Calculated properties

SOGGA gives Ag2AuCu4In2 (space group C2/m) a density of states N(E) averaged over approximately EF ± 0.2 eV of 0.268 states/eV per atom.